DFT results

crystal & symmetry & method & electron effective mass [m_e] \\
\hline
C7H7NO2S4 & P21/c & HSE06+D3 & 2.82 \\